Calculations on Ba122 (BaFe2As2) (space group I4/mmm, No. 139) (under an applied pressure of 20 GPa) with LDA+SOC yield a DOS within ~0.2 eV of EF of 0.491 states/eV per atom. With LDA, we obtain for AuCoV2 (space group P4/mmm, No. 123) a DOS within ~0.2 eV of EF of 1.419 states/eV per atom and an avg. Fermi velocity vF of 2.370 10⁵ m/s. Calculations on WGeSi (space group Fdd2, No. 43) with rSCAN yield a DOS within ~0.2 eV of EF of 0.376 states/eV per atom. With PBEsol, we obtain for PtCoW6 (space group P4/mmm, No. 123) a DOS within ~0.2 eV of EF of 0.926 states/eV per atom, a spin polarization P close to the Fermi level of -1.40 % and a highest spin magnetic moment among all atomic sites of 0.105 μB. With PBE, we obtain for ZnSnO2 (space group C2/m, No. 12) a DOS within ~0.2 eV of EF of 0.124 states/eV per atom. With PBE, we obtain for CuZnS2 (space group P3m1) (+3% biaxial strain in the (0001) plane) a DOS within ~0.2 eV of EF of 0.572 states/eV per atom, an avg. Fermi velocity vF of 3.298 10⁵ m/s, a strain energy per atom of 14.04 meV per atom and a half-trace of the in-plane stress tensor (compression negative) of 3.828 GPa. Calculations on IrAg (space group Cmmm) (on the lattice of IrCu) with r2SCAN+rVV10 yield a DOS within ~0.2 eV of EF of 0.891 states/eV per atom and an avg. Fermi velocity vF of 4.811 10⁵ m/s. With PBEsol, we obtain for Ni3Co4W (space group P-4m2, No. 115) a DOS within ~0.2 eV of EF of 0.910 states/eV per atom, a spin polarization P close to the Fermi level of -69.82 % and a highest spin magnetic moment among all atomic sites of 1.830 μB. With PBEsol, we obtain for Cu3PTe4 (space group I-42m, No. 121) a DOS within ~0.2 eV of EF of 0.215 states/eV per atom. Calculations on orthorhombic platinum silicide (space group Pnma, No. 62) (-4.5% equibiaxial strain in (001), other strain components zero) with PBE yield a DOS within ~0.2 eV of EF of 0.232 states/eV per atom. With PBE, we obtain for CoCu (space group Pmmn) (on the lattice of PtCu) a DOS within ~0.2 eV of EF of 1.022 states/eV per atom, a spin polarization P close to the Fermi level of -67.77 % and a highest spin magnetic moment among all atomic sites of 1.805 μB. With PBEsol, we obtain for Ba2AsTaO6 (space group P4/mmm, No. 123) a DOS within ~0.2 eV of EF of 0.054 states/eV per atom.